First-principles data

Task: estimate the HSE06 result for the LaPdSb2(100) surface [P4/nmm, No. 129] (9.0 Å thick).
Answer: work function 3.79 eV

Task: estimate the MACE-MPA-0 (machine-learned potential) result for Cu2GeSnY2 [P3m1, No. 156].
Answer: shear modulus (Hill average) 52.31 GPa, Young's modulus (Hill average) 129.7 GPa, elastic constant C11 156.6 GPa, elastic constant C12 55.98 GPa, elastic constant C13 53.42 GPa and elastic constant C33 116.4 GPa

Task: estimate the HSE06 result for Si substituting for Ge (site 1 of 2) in Ti2Ge [P31m] (1 in 9).
Answer: density of states within about 0.4 eV of the Fermi level 0.457 states/eV per atom

Task: estimate the HSE12 result for the Cu2MgSSe3Si(010) surface [Cm, No. 8] (7.9 Å thick).
Answer: calculated smallest direct gap 3.099 eV

Task: estimate the PBEsol result for the (001) surface of Fe5Al6 [Immm] (11.8 Å film).
Answer: work function 4.65 eV

Task: estimate the PBEsol result for the point defect As_Ti⁰ in a sheet of AsSiTe2Ti2 (24-atom simulation cell) (remark: doubtful).
Answer: work function 4.61 eV

Task: estimate the rVV10 result for the point defect V_I⁰ (site 4 of 4) in I4Te [P-1, No. 2] (30-atom simulation cell).
Answer: mean outward shift of the defect site's first shell of neighbours -0.021 Å and largest shift of a host atom 0.186 Å

Q: What does SG4 give for SSeTe2Zn4 [I-4, No. 82]?
A: The mean electron effective mass is 0.10 electron masses.

Q: What does PET-OMat-S (machine-learned potential) give for the point defect Bi_Pt in B20 AlPt (1 out of 16)?
A: The substitution energy is 4.47 eV.

Q: What does r2SCAN give for the point defect Ti_Cr in Cr2O6Y [P-31m, No. 162] (1 out of 6)?
A: The lattice constant a is 4.952 Å, the lattice constant c is 4.820 Å, the mean distance from the doped site to its 6 nearest neighbours is 1.943 Å and the change in volume per atom is 1.163 %.

Q: What does r²SCAN+SOC give for the Al3NbPd2(101) surface [P4/mmm, No. 123] (14.1 Å thick)?
A: The density of states within about 0.2 eV of the Fermi level is 0.373 states/eV per atom.

Q: What does PBEsol give for CoCuS2 [P2_1/m, No. 11]?
A: The bulk modulus is 117 GPa.

Q: What does vdW-DF2 give for P substituting for Se (next to 2 Hf and 1 V) in Hf2ZrV2Se10 [C2/m] (5% P)?
A: The largest spin moment on one atom is 1.362 μB.

Q: What does r2SCAN give for the Fe2O6SrZr(010) surface [Pmn2_1, No. 31] (11.0 Å thick) (remark: not the ground state; doubtful)?
A: The work function is 3.90 eV.

Q: What does r2SCAN give for the point defect Pb_Nb (next to 3 C and 3 N) in CMoN2Nb2 [P3m1, No. 156] (1 out of 8)?
A: The substitution energy is 6.67 eV.

Task: estimate the HSE06 result for the (010) surface of HgZn2O3 [Fdd2] (10.2 Å film).
Answer: ionization potential 6.49 eV

Q: What does BEEF-vdW give for the point defect Mo_Ti in NiTi [Pnma, No. 62] (1 out of 16)?
A: The density of states within about 0.4 eV of the Fermi level is 1.043 states/eV per atom.

Task: estimate the HSE06 result for BeCdSe2 [Pna2_1, No. 33].
Answer: volume 22.2 Å³ per atom

Task: estimate the r²SCAN+SOC result for the Bi2HgSn(110) surface [Fm-3m, No. 225] (8.1 Å thick) (remark: doubtful: it includes the strain energy of another functional's geometry).
Answer: surface energy 0.23 J/m²

Task: estimate the HISS+SOC result for the (100) surface of Li4CuNBr2 [Immm] (3.6 Å film).
Answer: ionization potential 5.63 eV

Task: estimate the LDA result for the Ca8Y(001) surface [I4/mmm, No. 139] (10.9 Å thick) (remark: doubtful).
Answer: density of states within about 0.2 eV of the Fermi level 1.444 states/eV per atom

Task: estimate the PBEsol result for Cd substituting for Sc in Y2ScRh3 [P4/mmm] (1 in 4).
Answer: substitution energy 1.36 eV

Task: estimate the r2SCAN result for Ag substituting for Pd (site 2 of 3) in Mg2Pd3Sn2 [R3m] (1 in 12).
Answer: density of states within about 0.4 eV of the Fermi level 0.363 states/eV per atom

Q: What does r2SCAN give for the point defect V_Pd⁰ in CaPdRhY [F-43m, No. 216] (32-atom simulation cell)?
A: The density of states within about 0.4 eV of the Fermi level is 0.435 states/eV per atom.

Q: What does HSE06 give for InMg7Sn2 [I4/mmm, No. 139]?
A: The density of states within about 0.4 eV of the Fermi level is 0.209 states/eV per atom.

Task: estimate the PBEsol+DMFT result for Sb substituting for Te (5-fold site) in FeCr2Te4 [C2/m] (1 in 16).
Answer: largest lasting moment of a d shell in the paramagnet 3.284 μB and largest instantaneous moment of a d shell 3.532 μB

Q: What does PBEsol give for AgCu3 [P4/mmm]?
A: The density of states within about 0.2 eV of the Fermi level is 0.290 states/eV per atom.

Task: estimate the PBEsol result for the point defect V_N⁰ in GaNZr2 [R3m, No. 160] (28-atom simulation cell).
Answer: density of states within about 0.4 eV of the Fermi level 0.545 states/eV per atom

Q: What does r2SCAN give for the Bi2In3La(001) surface [C2/c, No. 15] (18.4 Å thick)?
A: The density of states within about 0.2 eV of the Fermi level is 0.387 states/eV per atom.

Q: What does HSEsol give for PrTeCl [P4/nmm]?
A: The calculated widest gap near the Fermi level is 0.888 eV, the calculated gap between filled and empty levels is 0.888 eV and the largest spin moment on one atom is 1.924 μB.

Q: What does PBEsol give for Bi substituting for Te (site 2 of 2) in Cd5SeTe4 [I-4m2] (1 in 12) (remark: doubtful: it relaxed to a cell whose proportions differ from the given one's by over 8%)?
A: The substitution energy is 1.93 eV.

Q: What does PBEsol give for RhRuSi2Sr [I-4m2, No. 119]?
A: The density of states within about 0.2 eV of the Fermi level is 0.446 states/eV per atom, the shear modulus (Hill average) is 73.63 GPa, the Young's modulus (Hill average) is 178.0 GPa, the elastic constant C11 is 228.3 GPa, the elastic constant C12 is 94.15 GPa and the elastic constant C13 is 55.02 GPa.